Simulation summary

formula & space group & system & method & remark & result \\
\hline
AlPt & P2$_1$3 & $\mathrm{V_{Pt}}$ center & r2SCAN & - & relaxation volume (216-site supercell) -4.3 Å³; distance from the vacant site to the nearest Al atom 2.52 Å \\
β-gallium sesquioxide & - & $\mathrm{V_{Ga}}$-$\mathrm{Si_{Ga}}$ associate, in the lowest-energy configuration along its migration path & r2SCAN & depends on the cell's size; a rival form or path lies close; not checked against measurements & relaxation volume (charge -2, Fermi level at the valence band top) -4.5 Å³; relaxation volume (charge -2, Fermi level at the conduction band bottom) -18.9 Å³ \\
sapphire (aluminum(III) oxide) & - & $\mathrm{As_{Al}}$ center, most stable geometry for each charge state & HSE06 & not checked against measurements & relaxation volume (charge -1, Fermi level at the valence band top) 12.8 Å³; relaxation volume (charge -1, Fermi level at the conduction band bottom) 4.5 Å³ \\
cubic Y2O3 & Ia-3 & Zn on Y's site, in its lowest form at each charge & DD-r²SCAN & not checked against measurements & relaxation volume (charge -1, Fermi level at the valence band top) -5.8 Å³; relaxation volume (charge -1, Fermi level at the conduction band bottom) -10.5 Å³; slope of the formation energy with tensile biaxial strain in the (001) plane (charge -1, Fermi level at the valence band top) 56 meV/%; slope of the formation energy with tensile strain under uniaxial stress along [110] (charge -1, Fermi level at the valence band top, minimum over orientations) 6 meV/%; slope of the formation energy with tensile strain under uniaxial stress along [110] (charge -1, Fermi level at the valence band top, maximum over orientations) 40 meV/% \\
rutile SnO2 & P42/mnm & Ga on Sn's site, in its lowest form at each charge & HSEsol & not checked against measurements & relaxation volume (charge 0) -3.3 Å³ \\
rutile germanium(IV) oxide & P4$_2$/mnm & $\mathrm{Y_{Ge}}$ center, most stable geometry for each charge state & HSE06 & not checked against measurements & relaxation volume (charge +1, Fermi level at the valence band top) 17.6 Å³; relaxation volume (charge +1, Fermi level at the conduction band bottom) 26.0 Å³ \\
wolfram (W) & Im$\bar{3}$m & hydrogen interstitial migration, rate-limiting transition state for 3D diffusion, H adjacent to 3 W & r2SCAN & rough, from a coarse k-mesh & relaxation volume 2.9 Å³ \\
zinc-blende SiGe & F-43m & interstitial Sb, an ordered alloy, in the lowest form on its migration path & r2SCAN & a rival form or path lies close; not checked against measurements & relaxation volume (charge -1, Fermi level at the valence band top) 27.1 Å³; relaxation volume (charge -1, Fermi level at the conduction band bottom) 29.9 Å³ \\
Mo & Im-3m & Zr on Mo's site & r2SCAN & the same calculation in PBEsol missed its lab check & relaxation volume 4.8 Å³; slope of the formation energy with tensile biaxial strain in the (110) plane -91 meV/%; slope of the formation energy with tensile strain under uniaxial stress along [100] -41 meV/% \\
germanium-I & - & $\mathrm{P_{Ge}}$-$\mathrm{P_{Ge}}$ associate, most stable geometry for each charge state & DD-r²SCAN & - & relaxation volume (charge 0) -0.7 Å³; slope of the formation energy with tensile biaxial strain in the (001) plane (charge 0) 4 meV/%; slope of the formation energy with tensile strain under uniaxial stress along [110] (charge 0, minimum over orientations) -64 meV/%; slope of the formation energy with tensile strain under uniaxial stress along [110] (charge 0, maximum over orientations) 68 meV/% \\
wurtzite ZnO & P63mc & Li on Zn's site next to a vacancy of Zn, in its lowest form at each charge & r2SCAN & not checked against measurements & relaxation volume (charge -2, Fermi level at the valence band top) -3.3 Å³; relaxation volume (charge -2, Fermi level at the conduction band bottom) -6.6 Å³; slope of the formation energy with tensile biaxial strain in the (001) plane (charge -2, Fermi level at the valence band top) 35 meV/%; slope of the formation energy with tensile strain under uniaxial stress along [100] (charge -2, Fermi level at the valence band top, minimum over orientations) 7 meV/%; slope of the formation energy with tensile strain under uniaxial stress along [100] (charge -2, Fermi level at the valence band top, maximum over orientations) 14 meV/% \\
ScSi & Cmcm & Sc vacancy & r2SCAN & - & relaxation volume (192-site supercell) -1.4 Å³; distance from the vacant site to the nearest Si atom 2.72 Å \\
niobium subnitride (Nb$_2$N) & P$\bar{3}$1m & bound H–vacancy pair, with the vacancy on the Nb site,, H coordinated by 3 Nb and 1 N & r2SCAN & rough, from a coarse k-mesh & relaxation volume -3.8 Å³ \\
anatase (titanium(IV) oxide) & - & $\mathrm{Sc_{Ti}}$ center, most stable geometry for each charge state & HSE06 & not checked against measurements & relaxation volume (charge -1, Fermi level at the valence band top) 6.5 Å³; relaxation volume (charge -1, Fermi level at the conduction band bottom) 6.7 Å³; slope of the formation energy with tensile biaxial strain in the (001) plane (charge -1, Fermi level at the valence band top) -116 meV/%; slope of the formation energy with tensile strain under uniaxial stress along [100] (charge -1, Fermi level at the valence band top) -46 meV/% \\
cubic diindium trioxide & - & $\mathrm{Mn_{i}}$ center, in the lowest-energy configuration along its migration path & HSE06 & not checked against measurements & relaxation volume (charge +2, Fermi level at the valence band top) 10.4 Å³; relaxation volume (charge +2, Fermi level at the conduction band bottom) 22.3 Å³ \\
RuAl & Pm-3m & Ti on Ru's site & r2SCAN & - & relaxation volume (216-site supercell) 5.2 Å³; distance from the defect atom to the nearest Al atom 2.74 Å; Bader charge of the Ti defect atom 1.24 e \\